DFT results

r2SCAN run on MnGa2SbO8 (space group Cmmm) finished: density of states N(E) averaged over approximately EF ± 0.4 eV = 0.263 states/eV per atom, degree of spin polarisation around EF = 73.96 %, maximum atom-resolved spin moment = 2.432 μB
r2SCAN+SOC run on SrMg2Zn2 (space group I4/mmm), neutral Zn vacancy, 25-atom cell finished: density of states N(E) averaged over approximately EF ± 0.4 eV = 0.574 states/eV per atom
BEEF-vdW run on Y3NiTe (space group P21/m) finished: density of states N(E) averaged over approximately EF ± 0.4 eV = 0.939 states/eV per atom
WC run on L12 TaCo3 (space group Pm-3m), W-for-Ta substitution, 25% W finished: density of states N(E) averaged over approximately EF ± 0.4 eV = 0.973 states/eV per atom
r2SCAN+D3(BJ) run on HfZr2SeSTe4 (space group Cm) finished: density of states N(E) averaged over approximately EF ± 0.4 eV = 0.205 states/eV per atom, ΔE_mix vs. Cm HfZr2Se2Te4 and Cm HfZr2S2Te4 = 1.209 meV per atom
HSE06 run on SnGeSi4 (space group P3m1) finished: density of states N(E) averaged over approximately EF ± 0.4 eV = 0.037 states/eV per atom
optPBE-vdW run on Ca2AgZn3Sn4 (space group C222), Bi substituting for Sn (site 3 of 3), 1 in 12 finished: density of states N(E) averaged over approximately EF ± 0.4 eV = 0.240 states/eV per atom
rev-vdW-DF2 run on TiWMoAl9 (space group Fmm2), Si-for-Al substitution (next to 8 Al, 1 Mo, 1 Ti and 2 W), 1 in 27 finished: density of states N(E) averaged over approximately EF ± 0.4 eV = 0.383 states/eV per atom
PBEsol run on Ca2La2Ir (space group P2/m), Ag-for-Ir substitution, 1 in 6 finished: density of states N(E) averaged over approximately EF ± 0.4 eV = 1.074 states/eV per atom
HSE06 run on TaS2 (space group R-3m), Mg-for-Ta substitution, 1 in 8 (remark: doubtful) finished: density of states N(E) averaged over approximately EF ± 0.4 eV = 0.301 states/eV per atom
PBEsol run on CaRhZn (space group C2/m), neutral antisite Rh on the Zn sublattice, 36-atom cell (remark: doubtful: it relaxed to a cell whose proportions differ from the given one's by over 8%) finished: density of states N(E) averaged over approximately EF ± 0.4 eV = 0.587 states/eV per atom
PBEsol run on Pd13Ag3 (space group Amm2), Au-for-Pd substitution (site 5 of 7), 1 in 26 finished: density of states N(E) averaged over approximately EF ± 0.4 eV = 1.372 states/eV per atom